First-principles data

Within PET-OMAD-S+D3(BJ) (machine-learned potential), InGaSe2 [Cm] (remark: doubtful: it relaxed to a cell whose proportions differ from the given one's by over 8%) is found to have a volume of 22.2 Å³ per atom. Within r2SCAN meta-GGA, Ba3PtO4 [I4/mmm] is found to have a ΔHf of -2.29 eV/atom. ordered Sr1.5Ca0.5Ga [P4/mmm, #123] was studied in r2SCAN meta-GGA, where its density equals 3.448 g/cm3, its average nearest-neighbor distance equals 3.430 Å, its a-axis lattice constant equals 3.934 Å, its c lattice constant equals 13.77 Å and its mean bond length between the Ga site and its 8 nearest neighbours equals 3.362 Å. NaN3 [C2/m, #12] was studied in r2SCAN meta-GGA, where its static k value equals 4.6. Experimentally, NaN3 (R-3m) has a static permittivity of 6.4. Within DD-RSH-CAM, ZrSn2S4Se2 [P3m1, #156] (ε_[11-20] = -3%, uniaxial) is found to have a theoretical energy band gap of 1.16 eV. Within GGA-PBEsol, ordered RbNa0.5Li0.5Se [P-4m2, #115] (in the Rb2NaLiS2 lattice) is found to have an average nearest-neighbor distance of 2.912 Å and a mean bond length between the Se site and its 4 nearest neighbours of 2.712 Å. Ti4C5 [I4/m, #87] was studied in r²SCAN+SOC, where its volume equals 11.2 Å³ per atom. B2NP [P-4m2] (+2% uniaxial strain along [001]) was studied in r2SCAN meta-GGA, where its volume equals 8.8 Å³ per atom.